CaLaRu2Sn2 (P4mm) (+3% biaxial strain in the (001) plane) was studied in MACE-MPA-0 (machine-learned potential), where its strain-induced change in total energy equals 17.43 meV/atom and its average in-plane stress (tensile positive) equals 3.698 GPa.